Simulation summary

[GGA-PBEsol] Li2MgHgF6 (R3), +3% uniaxial strain along [0001], other dimensions held: low-frequency dielectric constant = 10
[GGA-PBEsol] ScAlSi2O7 (C2), on the lattice of LuAlSi2O7: low-frequency dielectric constant = 12
[GGA-PBEsol] Ca2CO4 (Pnma), on the lattice of Ca2SiO4: low-frequency dielectric constant = 19
[r²SCAN] BaSrAuO2I (C2/m): low-frequency dielectric constant = 8
[GGA-PBEsol] KMg4As3 (R-3m, #166) (remark: doubtful): low-frequency dielectric constant = 14
[GGA-PBEsol] BiNbO4 (I41/a): low-frequency dielectric constant = 39; vs measured: BiNbO4 (Pnna): static permittivity 42.7 (ceramic, microwave, with 0.8 wt% V2O5 sintering aid, sintered 960 C)
[GGA-PBEsol] CdBeSe2 (I-42d): low-frequency dielectric constant = 10
[r2SCAN+D4] RbSrCaO6I (R3): low-frequency dielectric constant = 9
[GGA-PBEsol] Li7TaO6 (R3, #146), (11-20) biaxial strain, ε = -1.5%: low-frequency dielectric constant = 12
[r²SCAN] CsRbLiRhBr6 (P3m1): low-frequency dielectric constant = 8
[GGA-PBEsol] LiAgGa2Se3Te (P1, #1) (remark: doubtful): low-frequency dielectric constant = 11
[r2SCAN+D3(BJ)] ordered K0.5Rb0.5NaCdTe2 (C222, #21): low-frequency dielectric constant = 13
[GGA-PBEsol] Sr2CuO2I (R-3m, #166): low-frequency dielectric constant = 8
[GGA-PBEsol] Y2Na2S2TeSe (Amm2) (remark: doubtful): low-frequency dielectric constant = 22
[GGA-PBEsol] BaLuAgSe3 (Cmcm, #63): low-frequency dielectric constant = 18
[GGA-PBEsol] Cs3TaO2S2 (Imm2, #44): low-frequency dielectric constant = 7